Calculated properties

We ran r2SCAN on interstitial Al in rutile GeO2 (P42/mnm) (remark: a lower state may be missing) and found that its unpaired-spin count for q = +3 is 0.0 and its unpaired-spin count for q = +2 is 1.
We ran B3LYP-D4/C-PCM with no outer waters on [TeO2F4]²⁻(aq) (octahedral, spin multiplicity 1) and found that its internuclear distance of the Te–F bond is 2.003 angstrom and its Te–O bond length for the oxo ligand is 1.844 angstrom.
We ran RPBE on r2SCAN+rVV10 geometries on one K atom on free-standing pristine monolayer 1T-PtS2 (remark: the same calculation in r2SCAN+rVV10 missed its lab check) and found that its binding strength at the deepest site, measured from the isolated atom (positive if bound) is 1.66 eV and its saddle-point energy for permeation relative to the free atom is 4.21 eV.
We ran r2SCAN with half a core hole on an O atom (neighbours Ga at 1.84 Å (which has 4 O), In at 2.05 Å (4 O), In at 2.20 Å (6 O)) in a-InGaZnO4 (cooling rate 270 K/ps) (quenched, defect-free, sample ID 2, 1 eV broadening applied, energy calibrant: measured ZnO peak) (remark: such values missed their lab check; a learned potential made the glass) and found that its E_onset (O K-edge, σ = 0.25 Mb) is 531.64 eV, its O K-edge XAS centroid (528–548 eV) is 538.61 eV, its O K-edge XAS peak position (1st of 3 peaks) is 535.0 eV, its O K-edge absorption peak energy (2nd of 3 peaks) is 539.1 eV and its E_peak (O K-edge absorption, peak 3 of 3) is 545.6 eV.